cubic perovskite CsEuCl$_{3}$ | r2SCAN+rVV10 | bulk over shear modulus 1.98 | longitudinal sound speed 3.39 km/s | transverse sound speed 1.86 km/s | mean sound speed 2.08 km/s | Debye temperature 190 K | minimum lattice thermal conductivity 0.37 W/(m K)